{"compound": "cadmium diphosphide (010)/barium metasilicate (001) interface", "method": "r2SCAN+rVV10", "interfacial work of separation [J/m²]": 0.470, "minimum atom–atom distance between film and substrate [Å]": 2.17, "interfacial dipole [eV]": 1.37}
{"compound": "diplatinum silicide (112)/zirconium oxysulfide (110) interface", "method": "r2SCAN+rVV10", "remark": "this method failed a lab check: work of separation", "interfacial work of separation [J/m²]": 1.59}
{"compound": "film of Cu3Au(111) on lanthanum aluminate (10−14)", "method": "r2SCAN+rVV10", "remark": "this method failed a lab check: a work of adhesion's change between two substrates", "interfacial work of separation [J/m²]": 1.12, "min(W_sep, 2γ_metal) [J/m²]": 1.12, "wetting angle [deg]": 108}
{"compound": "Nb4AlC3(0001)/hexagonal cadmium sulfide (0001)A interface", "method": "r2SCAN+rVV10", "remark": "this method failed a lab check: work of separation", "interfacial work of separation [J/m²]": 2.75}
{"compound": "titanium carbide (100)/ruthenium(10-10) interface, lattice match 2", "method": "r2SCAN+rVV10", "interfacial work of separation [J/m²]": 3.91, "minimum atom–atom distance between film and substrate [Å]": 2.12, "contact potential difference V_CPD [eV]": -0.252}
{"compound": "Pt2B(0001)/hafnium disilicide (010) interface", "method": "r2SCAN+rVV10", "interfacial work of separation [J/m²]": 4.01, "minimum atom–atom distance between film and substrate [Å]": 2.44, "contact potential difference V_CPD [eV]": 1.08}
{"compound": "film of indium(101) on aluminum fluoride (10−10)", "method": "r2SCAN+rVV10", "remark": "this method failed a lab check: a work of adhesion's change between two substrates", "interfacial work of separation [J/m²]": 0.150, "min(W_sep, 2γ_metal) [J/m²]": 0.154, "wetting angle [deg]": 135}
{"compound": "magnesium ditelluride (100)/c-BN(100) interface", "method": "r2SCAN+rVV10", "interfacial work of separation [J/m²]": 0.920, "minimum atom–atom distance between film and substrate [Å]": 2.05, "interfacial dipole [eV]": -1.18}